First-principles data

r²SCAN+rVV10 gives Ag2 Br8 K1 Nb1 (space group P-1) a ⟨q_Bader⟩(K) of 0.85 e, a ⟨q_Bader⟩(Ag) of 0.51 e, a ⟨q_Bader⟩(Nb) of 2.13 e and a ⟨q_Bader⟩(Br) of -0.50 e.
r2SCAN gives As2 Ca1 Sn1 Zn1 (space group Cmc2₁) a shear modulus of 26.7 GPa, a tensile modulus of 67.1 GPa, a ν of 0.26, a D_calc of 5.03 g cm⁻³, a bulk modulus (K) of 46.1 GPa and a universal anisotropy of 0.47.
r2SCAN gives LiAgGa2Se4 (space group I-4) a m_e* (∥ ab) of 0.19 mₑ and an effective electron mass in the c direction of 0.20 mₑ.
r2SCAN predicts that C1 N1 O2 Sc4 (space group I4/mmm) has a mean atomic volume of 11.5 Å^3/atom.
r²SCAN+rVV10 gives Al1 Au2 Te3 (space group Cc) a minimum aluminum–tellurium bond distance d_min of 2.62 Å and a minimum gold–tellurium bond distance d_min of 2.67 Å.
r2SCAN predicts that S5 Sr1 U2 (space group P2₁/c) has a magnetization of 0.25 T.
r²SCAN shifted to the HSE06 gap + SOC predicts that Bi3 S6 Sb1 (space group P2₁/m) has a n (E ∥ c, λ = 589 nm) of 4.07, a refractive index at 589 nm normal to the bc plane of 4.46 and a refractive index for 589 nm light polarised parallel to the b-axis of 4.66.
HSE06 gives Ba1 Se3 Sr1 Zn1 (space group Pnma) a calculated energy gap of 2.71 eV.